Relaxed structures from a DFT study of interstitial Cu at the Ga core of the Lomer edge dislocation in GaP (F-43m)

They can include metastable forms and reference structures, such as a clean host or a free molecule. Learned potentials proposed many of the starting structures, and made any amorphous part.

The defect in the dipole's cell (CuGa280P280, charge +1), relaxed in r2SCAN:
561
Lattice="19.1433 -19.3605 -1.9294 19.1434 19.3605 1.9258 0 0 15.4207" pbc="T T T"
Ga 8.975 -1.094 -0.06
Ga 19.15 -17.301 -0.001
P 17.351 -15.864 -0.002
P 21.161 -15.915 0.001
Ga 19.645 -11.767 0
Ga 23.478 -11.8 0.006
Ga 15.901 -11.665 -0.003
Ga 12.141 -11.501 -0.004
P 25.478 -10.453 0.009
P 21.582 -10.384 0.001
P 14.071 -10.253 -0.005
P 17.812 -10.33 -0.003
P 10.204 -10.246 -0.005
Ga 8.293 -6.404 -0.006
Ga 12.118 -6.411 -0.007
Ga 15.877 -6.31 -0.004
Ga 19.605 -6.23 -0.003
Ga 23.458 -6.215 0
Ga 27.382 -6.134 0.001
Ga 31.32 -6.133 0
P 10.209 -5.15 -0.007
P 6.465 -5.003 -0.006
P 13.957 -5.022 -0.007
P 17.67 -4.85 -0.004
P 21.478 -4.833 -0.002
P 25.361 -4.776 -0.001
P 33.34 -4.776 -0.001
P 29.351 -4.662 -0.001
Ga 11.483 -1.223 -0.032
Ga 15.215 -0.878 -0.011
Ga 5.268 -0.794 0.009
Ga 1.438 -0.717 0.002
Ga 18.986 -0.727 -0.003
Ga 22.851 -0.675 -0.002
Ga 35.853 -0.672 -0.002
Ga 26.791 -0.577 -0.002
Ga 31.911 -0.576 -0.002
P 18.773 -18.646 1.927
Ga 17.573 -14.504 1.925
Ga 21.383 -14.55 1.928
P 23.394 -13.199 1.93
P 19.532 -13.135 1.926
P 15.829 -12.989 1.924
Ga 10.204 -8.956 1.922
Ga 14.064 -8.962 1.923
Ga 17.82 -8.993 1.925
Ga 21.597 -8.999 1.929
Ga 25.481 -9.026 1.935
P 8.273 -7.691 1.922
P 12.138 -7.696 1.921
P 15.943 -7.62 1.923
P 19.69 -7.592 1.927
P 23.53 -7.615 1.93
P 27.418 -7.571 1.93
Ga 10.195 -3.863 1.911
Ga 6.592 -3.673 1.904
Ga 13.832 -3.702 1.907
Ga 17.494 -3.503 1.928
Ga 21.302 -3.46 1.926
Ga 25.233 -3.379 1.927
Ga 33.471 -3.377 1.927
Ga 29.352 -3.23 1.927
P 8.476 -2.366 1.883
P 11.949 -2.398 1.927
P 15.523 -2.15 1.943
P 4.9 -2.125 1.935
P 19.3 -2.071 1.927
P 23.156 -2.036 1.926
P 35.545 -2.035 1.926
P 27.157 -1.93 1.926
P 31.544 -1.93 1.926
Ga 7.806 1.832 1.939
Ga 3.854 2.013 1.931
Ga 16.55 2.013 1.929
Ga 20.403 2.06 1.924
Ga 24.181 2.12 1.924
Ga 34.516 2.12 1.924
Ga 27.699 2.578 1.923
Ga 30.997 2.578 1.923
P 10.188 2.975 1.943
P 5.957 3.339 1.935
P 14.444 3.34 1.933
P 18.386 3.444 1.924
P 22.2 3.497 1.924
P 25.759 3.777 1.923
P 32.937 3.776 1.923
P 29.348 4.125 1.922
Ga 8.249 7.426 1.947
Ga 12.136 7.402 1.928
Ga 16.068 7.562 1.929
Ga 19.907 7.598 1.926
Ga 23.652 7.699 1.924
Ga 27.411 7.861 1.922
P 10.201 8.873 1.933
P 14.058 8.893 1.927
P 17.967 8.976 1.927
P 21.741 9.035 1.924
P 25.482 9.11 1.923
Ga 16.102 13.148 1.928
Ga 19.96 13.141 1.926
Ga 23.688 13.067 1.923
P 18.081 14.531 1.927
P 21.894 14.524 1.926
Ga 12.568 1.877 1.959
Ga 8.293 -6.397 3.846
Ga 12.112 -6.4 3.844
Ga 15.864 -6.299 3.844
P 10.204 -5.136 3.842
P 6.47 -4.991 3.835
P 13.945 -5.006 3.839
Ga 8.985 -1.165 3.848
P 27.417 6.579 3.85
P 31.279 6.578 3.849
Ga 25.49 10.403 3.849
P 23.614 11.75 3.849
Ga 19.157 -17.3 3.854
P 17.356 -15.865 3.853
P 21.171 -15.917 3.855
Ga 19.649 -11.769 3.854
Ga 23.487 -11.806 3.858
Ga 15.902 -11.665 3.851
Ga 12.141 -11.5 3.851
P 25.49 -10.464 3.86
P 21.589 -10.39 3.854
P 14.072 -10.253 3.85
P 17.814 -10.332 3.852
P 10.204 -10.245 3.85
Ga 19.6 -6.227 3.854
Ga 23.456 -6.213 3.857
Ga 27.383 -6.134 3.858
Ga 31.32 -6.135 3.857
P 17.665 -4.847 3.855
P 21.475 -4.832 3.855
P 25.36 -4.776 3.855
P 33.34 -4.776 3.855
P 29.351 -4.663 3.856
Ga 11.404 -1.153 3.864
Ga 5.3 -0.787 3.862
Ga 15.104 -0.782 3.852
Ga 1.45 -0.715 3.857
Ga 18.962 -0.717 3.852
Ga 22.842 -0.672 3.853
Ga 35.858 -0.671 3.853
Ga 26.787 -0.577 3.853
Ga 31.913 -0.576 3.853
P 7.402 0.521 3.865
P 12.996 0.526 3.855
P 3.499 0.669 3.859
P 16.908 0.669 3.853
P 20.78 0.714 3.852
P 24.662 0.787 3.852
P 34.036 0.787 3.852
P 28.229 1.297 3.851
P 30.468 1.297 3.851
Ga 10.201 4.45 3.88
Ga 6.136 4.719 3.864
Ga 14.269 4.727 3.865
Ga 18.169 4.813 3.853
Ga 21.98 4.858 3.852
Ga 25.66 5.098 3.851
Ga 33.036 5.098 3.85
Ga 29.348 5.371 3.85
P 8.239 5.964 3.865
P 12.164 5.962 3.861
P 16.158 6.163 3.855
P 20.02 6.227 3.852
P 23.724 6.374 3.851
Ga 10.206 10.319 3.861
Ga 14.069 10.328 3.856
Ga 17.959 10.365 3.855
Ga 21.737 10.375 3.851
P 16.022 11.742 3.855
P 12.138 11.789 3.858
P 19.866 11.774 3.853
Ga 18.26 15.905 3.855
Ga 22.078 15.876 3.857
P 20.259 17.294 3.855
P 18.775 -18.646 5.781
Ga 21.385 -14.55 5.782
Ga 17.574 -14.504 5.78
P 23.397 -13.202 5.784
P 19.534 -13.136 5.78
P 15.83 -12.989 5.779
Ga 10.203 -8.952 5.775
Ga 14.061 -8.958 5.775
Ga 17.817 -8.99 5.776
Ga 21.599 -9.001 5.78
Ga 25.487 -9.035 5.788
P 8.273 -7.685 5.775
P 12.135 -7.689 5.772
P 15.939 -7.615 5.772
P 19.692 -7.595 5.777
P 23.534 -7.62 5.783
P 27.419 -7.574 5.786
Ga 10.204 -3.865 5.775
Ga 6.573 -3.702 5.777
Ga 13.836 -3.705 5.772
Ga 17.475 -3.483 5.775
Ga 21.296 -3.456 5.78
Ga 25.231 -3.377 5.782
Ga 33.471 -3.377 5.782
Ga 29.352 -3.229 5.782
P 8.448 -2.413 5.771
P 11.963 -2.413 5.774
P 4.906 -2.125 5.786
P 15.503 -2.127 5.77
P 19.294 -2.067 5.778
P 23.152 -2.035 5.78
P 35.547 -2.034 5.78
P 27.156 -1.93 5.781
P 31.545 -1.929 5.781
Ga 7.841 1.838 5.792
Ga 12.556 1.847 5.784
Ga 3.869 2.015 5.786
Ga 16.54 2.019 5.78
Ga 20.398 2.061 5.779
Ga 24.179 2.121 5.779
Ga 34.519 2.121 5.779
Ga 27.7 2.578 5.778
Ga 30.998 2.578 5.778
P 10.203 2.979 5.8
P 5.975 3.333 5.788
P 14.432 3.333 5.782
P 18.382 3.445 5.779
P 22.198 3.497 5.779
P 25.758 3.776 5.778
P 32.939 3.776 5.778
P 29.349 4.125 5.778
Ga 8.266 7.408 5.795
Ga 12.144 7.412 5.79
Ga 16.069 7.559 5.783
Ga 19.907 7.597 5.779
Ga 23.652 7.7 5.778
Ga 27.411 7.861 5.777
P 10.205 8.872 5.789
P 14.064 8.897 5.786
P 17.967 8.975 5.781
P 21.742 9.035 5.778
P 25.482 9.111 5.777
Ga 16.101 13.146 5.784
Ga 19.96 13.141 5.781
Ga 23.695 13.073 5.77
P 18.081 14.53 5.782
P 21.894 14.523 5.782
Ga 19.154 -17.301 7.709
P 17.354 -15.864 7.707
P 21.167 -15.917 7.709
Ga 19.646 -11.767 7.705
Ga 23.483 -11.803 7.708
Ga 15.9 -11.663 7.704
Ga 12.14 -11.499 7.704
P 25.491 -10.469 7.716
P 21.586 -10.387 7.706
P 14.071 -10.251 7.702
P 17.812 -10.33 7.703
P 10.204 -10.242 7.703
Ga 8.293 -6.399 7.706
Ga 12.114 -6.403 7.702
Ga 15.87 -6.305 7.702
Ga 19.602 -6.228 7.702
Ga 23.457 -6.215 7.708
Ga 27.382 -6.134 7.711
Ga 31.32 -6.134 7.711
P 10.206 -5.142 7.704
P 6.461 -5.005 7.708
P 13.952 -5.015 7.698
P 17.668 -4.85 7.694
P 21.477 -4.833 7.706
P 25.361 -4.777 7.709
P 33.341 -4.776 7.709
P 29.351 -4.663 7.71
Ga 8.992 -1.173 7.701
Ga 11.414 -1.175 7.704
Ga 5.306 -0.788 7.712
Ga 15.106 -0.788 7.694
Ga 1.453 -0.715 7.711
Ga 18.962 -0.717 7.705
Ga 22.842 -0.672 7.707
Ga 35.86 -0.671 7.707
Ga 26.788 -0.576 7.708
Ga 31.914 -0.576 7.708
P 7.41 0.516 7.712
P 12.999 0.515 7.697
P 3.503 0.668 7.712
P 16.909 0.666 7.702
P 20.782 0.714 7.705
P 24.663 0.787 7.707
P 34.037 0.787 7.706
P 28.23 1.297 7.706
P 30.469 1.297 7.706
Ga 10.207 4.444 7.729
Ga 6.14 4.714 7.716
Ga 14.271 4.722 7.706
Ga 18.171 4.815 7.706
Ga 21.981 4.859 7.706
Ga 25.66 5.099 7.705
Ga 33.037 5.098 7.705
Ga 29.348 5.372 7.705
P 8.244 5.957 7.724
P 12.167 5.959 7.718
P 16.159 6.162 7.709
P 20.022 6.228 7.707
P 23.725 6.375 7.705
P 27.417 6.579 7.705
P 31.279 6.578 7.704
Ga 10.207 10.315 7.719
Ga 14.069 10.326 7.716
Ga 17.961 10.366 7.708
Ga 21.741 10.379 7.703
Ga 25.491 10.407 7.703
P 16.022 11.741 7.712
P 12.138 11.787 7.715
P 19.867 11.774 7.708
P 23.618 11.756 7.7
Ga 18.261 15.906 7.71
Ga 22.081 15.88 7.71
P 20.261 17.296 7.71
P 18.767 -18.648 9.636
Ga 17.569 -14.504 9.634
Ga 21.374 -14.549 9.635
P 23.383 -13.194 9.635
P 19.527 -13.132 9.633
P 15.827 -12.987 9.633
Ga 10.203 -8.955 9.632
Ga 14.064 -8.961 9.63
Ga 17.821 -8.994 9.631
Ga 21.598 -9.001 9.634
Ga 25.484 -9.031 9.639
P 8.272 -7.69 9.633
P 12.138 -7.695 9.628
P 15.944 -7.621 9.628
P 19.692 -7.594 9.63
P 23.532 -7.618 9.636
P 27.418 -7.573 9.639
Ga 10.206 -3.864 9.633
Ga 6.578 -3.696 9.637
Ga 13.839 -3.71 9.626
Ga 17.496 -3.503 9.619
Ga 21.304 -3.46 9.633
Ga 25.234 -3.378 9.635
Ga 33.471 -3.377 9.636
Ga 29.353 -3.229 9.636
P 8.455 -2.403 9.637
P 11.967 -2.414 9.633
P 15.53 -2.157 9.597
P 4.904 -2.125 9.638
P 19.305 -2.073 9.629
P 23.158 -2.037 9.633
P 35.546 -2.035 9.635
P 27.159 -1.93 9.635
P 31.545 -1.93 9.635
Ga 7.823 1.822 9.645
Ga 12.582 1.845 9.612
Ga 3.862 2.012 9.64
Ga 16.556 2.012 9.628
Ga 20.406 2.059 9.633
Ga 24.183 2.12 9.634
Ga 34.518 2.121 9.634
Ga 27.701 2.578 9.633
Ga 30.998 2.578 9.633
P 5.969 3.331 9.642
P 14.447 3.331 9.63
P 18.391 3.445 9.632
P 22.203 3.498 9.634
P 25.76 3.777 9.633
P 32.939 3.776 9.633
P 29.349 4.125 9.633
Ga 16.072 7.563 9.633
Ga 19.911 7.6 9.632
Ga 23.654 7.701 9.632
Ga 27.411 7.863 9.631
P 10.204 8.865 9.649
P 14.06 8.889 9.645
P 17.97 8.977 9.635
P 21.745 9.038 9.632
P 25.483 9.113 9.631
Ga 16.102 13.147 9.639
Ga 19.96 13.141 9.636
Ga 23.688 13.064 9.634
P 18.081 14.531 9.637
P 21.894 14.523 9.636
P 10.209 2.95 9.65
Ga 8.265 7.398 9.654
Ga 12.138 7.393 9.653
P 13.958 -5.025 11.549
Ga 15.181 -0.841 11.518
P 13.095 0.446 11.483
Ga 14.282 4.733 11.536
Ga 19.133 -17.301 11.564
P 17.34 -15.862 11.562
P 21.13 -15.91 11.564
Ga 19.646 -11.768 11.563
Ga 23.48 -11.804 11.565
Ga 15.901 -11.664 11.561
Ga 12.141 -11.5 11.561
P 25.484 -10.462 11.567
P 21.584 -10.387 11.563
P 14.072 -10.252 11.559
P 17.813 -10.33 11.561
P 10.204 -10.245 11.56
Ga 8.292 -6.403 11.561
Ga 12.117 -6.41 11.556
Ga 15.877 -6.311 11.556
Ga 19.606 -6.231 11.558
Ga 23.458 -6.215 11.564
Ga 27.383 -6.134 11.566
Ga 31.32 -6.133 11.565
P 10.208 -5.149 11.556
P 6.465 -5.002 11.567
P 17.672 -4.853 11.551
P 21.479 -4.834 11.561
P 25.362 -4.777 11.564
P 33.341 -4.776 11.564
P 29.351 -4.662 11.565
Ga 11.423 -1.17 11.562
Ga 8.991 -1.147 11.56
Ga 5.294 -0.788 11.563
Ga 1.445 -0.716 11.565
Ga 18.987 -0.726 11.556
Ga 22.853 -0.675 11.561
Ga 35.856 -0.671 11.562
Ga 26.792 -0.577 11.562
Ga 31.913 -0.576 11.562
P 7.381 0.52 11.578
P 3.488 0.666 11.566
P 16.943 0.657 11.551
P 20.798 0.711 11.559
P 24.671 0.786 11.561
P 34.033 0.786 11.561
P 28.231 1.297 11.561
P 30.47 1.297 11.561
Ga 10.18 4.387 11.585
Ga 6.116 4.718 11.566
Ga 18.18 4.815 11.556
Ga 21.986 4.859 11.56
Ga 25.662 5.1 11.56
Ga 33.035 5.099 11.56
Ga 29.348 5.373 11.56
P 8.236 5.941 11.586
P 12.154 5.927 11.589
P 16.167 6.169 11.56
P 20.027 6.232 11.56
P 23.727 6.376 11.559
P 27.418 6.581 11.559
P 31.279 6.581 11.558
Ga 10.206 10.317 11.572
Ga 14.069 10.328 11.568
Ga 17.959 10.365 11.564
Ga 21.738 10.375 11.562
Ga 25.49 10.404 11.56
P 16.022 11.742 11.566
P 12.137 11.788 11.569
P 19.866 11.773 11.564
P 23.614 11.75 11.563
Ga 18.261 15.906 11.564
Ga 22.081 15.879 11.563
P 20.26 17.295 11.563
Ga 13.066 1.675 13.436
P 18.762 -18.647 13.493
Ga 17.567 -14.504 13.491
Ga 21.369 -14.549 13.494
P 23.374 -13.19 13.499
P 19.524 -13.132 13.492
P 15.825 -12.987 13.49
Ga 10.204 -8.957 13.488
Ga 14.065 -8.963 13.487
Ga 17.821 -8.994 13.489
Ga 21.598 -9.001 13.492
Ga 25.483 -9.03 13.496
P 8.273 -7.692 13.488
P 12.139 -7.696 13.485
P 15.945 -7.62 13.487
P 19.692 -7.593 13.489
P 23.532 -7.617 13.492
P 27.417 -7.572 13.494
Ga 10.207 -3.879 13.485
Ga 6.579 -3.689 13.494
Ga 13.856 -3.733 13.48
Ga 17.505 -3.511 13.481
Ga 21.307 -3.462 13.49
Ga 25.235 -3.379 13.491
Ga 33.471 -3.377 13.491
Ga 29.353 -3.229 13.492
P 8.47 -2.402 13.479
P 11.98 -2.438 13.467
P 15.533 -2.164 13.461
P 4.902 -2.124 13.494
P 19.307 -2.073 13.488
P 23.16 -2.037 13.49
P 35.545 -2.035 13.49
P 27.159 -1.93 13.491
P 31.544 -1.93 13.491
Ga 7.684 1.873 13.503
Ga 3.81 2.015 13.495
Ga 16.639 2.003 13.481
Ga 20.433 2.056 13.488
Ga 24.193 2.12 13.489
Ga 34.51 2.12 13.489
Ga 27.703 2.578 13.488
Ga 30.996 2.578 13.489
P 5.865 3.36 13.498
P 14.582 3.391 13.488
P 18.438 3.455 13.489
P 22.219 3.5 13.489
P 25.765 3.779 13.488
P 32.935 3.778 13.488
P 29.35 4.126 13.488
Ga 8.257 7.41 13.502
Ga 12.139 7.401 13.501
Ga 16.066 7.561 13.492
Ga 19.907 7.597 13.49
Ga 23.652 7.699 13.488
Ga 27.411 7.861 13.487
P 10.202 8.868 13.499
P 14.059 8.892 13.496
P 17.966 8.974 13.492
P 21.741 9.034 13.489
P 25.482 9.111 13.487
Ga 16.102 13.148 13.493
Ga 19.96 13.141 13.491
Ga 23.689 13.067 13.491
P 18.081 14.531 13.492
P 21.894 14.524 13.491
P 9.925 2.942 13.59
Cu 10.919 1.119 14.516
P 7.337 0.533 15.425
P 3.475 0.669 15.425
P 16.934 0.665 15.419
P 20.795 0.712 15.418
P 24.669 0.786 15.418
P 34.031 0.787 15.417
P 28.23 1.297 15.416
P 30.469 1.297 15.417
Ga 6.105 4.725 15.432
Ga 14.265 4.733 15.444
Ga 18.174 4.814 15.421
Ga 21.983 4.858 15.418
Ga 25.661 5.099 15.416
Ga 33.034 5.098 15.416
Ga 29.347 5.372 15.416
P 12.139 5.939 15.419
P 8.2 5.987 15.445
P 16.158 6.165 15.422
P 20.023 6.23 15.419
P 23.725 6.375 15.416
P 27.417 6.58 15.415
P 31.278 6.58 15.414
Ga 10.205 10.318 15.425
Ga 14.069 10.329 15.422
Ga 17.959 10.365 15.42
Ga 21.737 10.375 15.417
Ga 25.489 10.403 15.416
P 16.022 11.742 15.421
P 23.614 11.749 15.417
P 12.137 11.788 15.423
P 19.866 11.773 15.419
Ga 18.26 15.906 15.419
Ga 22.08 15.878 15.418
P 20.258 17.294 15.419
P 13.098 0.502 15.467
Ga 10.118 4.461 15.461
